DFT results

formula	symmetry	system	functional	remark	result
CoFe₂Ni	Cmmm	-	PBEsol	-	calculated E_g 0.00 eV
LaMgBiSb	P4/nmm	-	MACE-MPA-0 (machine-learned potential)	-	compression modulus 47 GPa
AsSbSeTe₂	-	freestanding sheet	PBE	-	average distance from each atom to its closest neighbor 2.907 angstrom; distance between the outermost atomic planes 6.869 angstrom; unit-cell parameter a 4.108 angstrom; average of the 6 shortest interatomic distances from the As site 2.868 angstrom
SnHfO4	Cmmm	-	PET-OMat-S (machine-learned potential)	without LO-TO splitting	maximum zone-center phonon frequency (no LO-TO splitting) 737 cm^-1